| compound | space group | functional | atomic volume [A^3/atom] |
|---|---|---|---|
| Al2CO | Pna21 | r²SCAN | 11.1 |